- O vacancy with added Cl near the amorphous HfO₂/amorphous In₂O₃ interface, 0.6 Å into the amorphous In2O3 from interface 1: HISS (remark: one site in one model; shallow levels aren't counted) charge state stable throughout the band gap of amorphous In₂O₃ 1 e